compound  system  functional  remark  thermochemical reaction threshold ΔE(0 K) [eV]
dissociative electron attachment to gas-phase CF2I2 yielding CF2I⁻ + I  -  B2GP-PLYP-D3(BJ)//ωB97X-D3(BJ)  not checked against measurements  -0.41
the gas-phase dissociative electron attachment e⁻ + AlMe(SMe) → Al(SMe)⁻ + CH3  -  CCSD(T)//ωB97X-D3(BJ)  not checked against measurements  1.31
gas-phase ion-pair dissociation e⁻ + OsI2 → OsI⁺ + I⁻ + e⁻  -  PBE0-D3(BJ)//ωB97X-D3(BJ)  not checked against measurements  8.24
gas-phase ion-pair formation e⁻ + SiCpMe → SiMe⁺ + Cp⁻ + e⁻  -  B2GP-PLYP-D3(BJ)//ωB97X-D3(BJ)  not checked against measurements  8.18
the gas-phase ion-pair formation e⁻ + Ge(OEt)2 → Ge(OEt)⁺ + OEt⁻ + e⁻  -  ωB97M-V//ωB97X-D3(BJ)  not checked against measurements  8.65
dissociative electron attachment to gas-phase PS producing P⁻ and S  -  CCSD(T)//ωB97X-D3(BJ)  not checked against measurements  3.65
gas-phase electron-impact dissociative ionization e + ClO2 → ClO⁺ + O + 2e  -  r2SCAN-D4//ωB97X-D3(BJ)  not checked against measurements  13.50
gas-phase dissociative electron attachment e⁻ + Zr(NEtMe)4 → Zr(NEtMe)3⁻ + NEtMe  -  r2SCAN-D4//ωB97X-D3(BJ)  not checked against measurements  3.45
gas-phase dissociative ionization e⁻ + SnF4(SMe2) → SnF4⁺ + Me2S + 2 e⁻  -  B2GP-PLYP-D3(BJ)//ωB97X-D3(BJ)  not checked against measurements  15.27
gas-phase ion-pair formation e⁻ + AlH3(OMe2) → AlH3⁻ + Me2O⁺ + e⁻  -  r2SCAN-D4//ωB97X-D3(BJ)  not checked against measurements  9.90
gas-phase ion-pair formation e⁻ + AlH(NEt2) → Al(NEt2)⁺ + H⁻ + e⁻  -  CCSD(T)//ωB97X-D3(BJ)  not checked against measurements  8.74
gas-phase dissociative electron attachment e⁻ + GaCl2(OSiMe3) → GaCl2 + OSiMe3⁻  -  ωB97M-V//ωB97X-D3(BJ)  not checked against measurements  1.51
gas-phase dissociative electron attachment e⁻ + AlMe → Al + CH3⁻  -  CCSD(T)//ωB97X-D3(BJ)  not checked against measurements  2.99
gas-phase dissociative ionization e⁻ + SH(NEtMe) → SH + NEtMe⁺ (rearranged) + 2 e⁻  -  PBE0-D3(BJ)//ωB97X-D3(BJ)  not checked against measurements  7.69
gas-phase ion-pair dissociation e⁻ + RuOCl4 → RuOCl3⁺ + Cl⁻ + e⁻  -  PBE0-D3(BJ)//ωB97X-D3(BJ)  not checked against measurements  7.66
the gas-phase dissociative ionization e⁻ + ZrF4(OMe2) → ZrF4 + Me2O⁺ + 2 e⁻  -  r2SCAN-D4//ωB97X-D3(BJ)  not checked against measurements  10.30
gas-phase dissociative ionization e⁻ + Mg(NH2)(NEt2) → Mg(NH2)⁺ + NEt2 + 2 e⁻  -  B2GP-PLYP-D3(BJ)//ωB97X-D3(BJ)  not checked against measurements  10.17
dissociative attachment process e + C2H5F → H⁻ + CH3CHF in the gas phase  parent molecule: fluoroethane  CCSD(T)//ωB97X-D3(BJ)  not checked against measurements  3.49
gas-phase ion-pair formation e⁻ + LiCp → Li⁺ + Cp⁻ + e⁻  -  B2GP-PLYP-D3(BJ)//ωB97X-D3(BJ)  not checked against measurements  7.28
gas-phase ion-pair formation e⁻ + SiCl2(NHMe2) → SiCl(NHMe2)⁺ + Cl⁻ + e⁻  -  r2SCAN-D4//ωB97X-D3(BJ)  not checked against measurements  6.89
gas-phase ion-pair formation e⁻ + RuCpMe(CO)2 → RuMe(CO)2⁺ + Cp⁻ + e⁻  -  PBE0-D3(BJ)//ωB97X-D3(BJ)  not checked against measurements  9.56
gas-phase dissociative attachment (e + ReO2(OH) → OH⁻ + ReO2)  -  ωB97M-V//ωB97X-D3(BJ)  not checked against measurements  3.54
gas-phase electron-impact dissociative ionization e + MoO2Cl(NH2) → MoO2(NH2)⁺ + Cl + 2e  -  r2SCAN-D4//ωB97X-D3(BJ)  not checked against measurements  12.86
the gas-phase dissociative ionization e⁻ + ZrCpF3 → ZrCpF2 + F⁺ + 2 e⁻  -  ωB97M-V//ωB97X-D3(BJ)  not checked against measurements  23.87
gas-phase electron-impact dissociative ionization POBr3 + e⁻ → Br⁺ + POBr2 + 2e⁻  -  PBE0-D3(BJ)//ωB97X-D3(BJ)  not checked against measurements  14.55
the gas-phase dissociative ionization e⁻ + MePO3H2 → CH3PO2OH + H⁺ + 2 e⁻  parent molecule: methylphosphonic acid  r2SCAN-D4//ωB97X-D3(BJ)  not checked against measurements  18.03
gas-phase electron-impact dissociative ionization SiFBrI + e⁻ → I⁺ + SiFBr + 2e⁻  -  ωB97M-V//ωB97X-D3(BJ)  not checked against measurements  11.42
gas-phase dissociative electron attachment e⁻ + InH3(NHMe2) → InH2(NHMe2)⁻ (as loosely held pieces) + H  -  CCSD(T)//ωB97X-D3(BJ)  not checked against measurements  2.24
the gas-phase dissociative ionization e⁻ + iPr-fmd → (CH3)2CHNCNCH(CH3)2 + H⁺ + 2 e⁻  parent molecule: the neutral radical of the N,N'-diisopropylformamidinato ligand  PBE0-D3(BJ)//ωB97X-D3(BJ)  not checked against measurements  15.09
the gas-phase dissociative electron attachment e⁻ + SeMe(NHMe) → Se(NHMe)⁻ + CH3  -  PBE0-D3(BJ)//ωB97X-D3(BJ)  not checked against measurements  0.96
gas-phase ion-pair formation e⁻ + TaCl4(OSiMe3) → TaCl3(OSiMe3)⁺ + Cl⁻ + e⁻  -  ωB97M-V//ωB97X-D3(BJ)  not checked against measurements  6.55
dissociative electron attachment to gas-phase SeCl4 yielding SeCl3⁻ + Cl  -  ωB97M-V//ωB97X-D3(BJ)  not checked against measurements  -2.14